Formula; Case; Theory; Remark; Kinetic energy of the slab (at 1.3 fs) [eV]; Kinetic energy of the slab (at 24 fs) [eV]; Kinetic energy of the slab (at 44.4 fs) [eV]; Kinetic energy of the slab (at 64.8 fs) [eV]; Kinetic energy of the slab (at 85.5 fs) [eV]; Kinetic energy of the slab (at 107.4 fs) [eV]
bare Pt(111); one impact of a neutral 6.8 eV Xe atom, incident at 45° from the normal, on a line that passes 1.34 Å from Pt at the top and 1.03 Å from Pt at the top, slab at 0 K, depths below the host's highest atom, negative above it; r2SCAN molecular dynamics; one trajectory, not a mean; 0.00; 0.00; 0.00; 0.00; 0.01; 0.10